Calculated properties

Q: What does SevenNet-0 (machine-learned potential) give for MgZnF4 (Cmmm)?
A: The wavenumber of the lowest-lying optical phonon at the Brillouin zone centre (negative if imaginary) is 80.33 cm-1.

Q: What does PET-OMat-S (machine-learned potential) give for InFe2Sb (P21)?
A: The wavenumber of the lowest-lying optical phonon at the Brillouin zone centre (negative if imaginary) is 50.14 cm-1.